an intermediate of the gas-phase oxidative addition IrCl(CO)2 + H2 → IrH2Cl(CO)2, singlet, with both the old and the new bonds; PW6B95-D3(BJ)//ωB97X-D3(BJ) (remark: not checked against measurements); relative enthalpy at 298 K (vs. separated reactants): -36.5 kJ/mol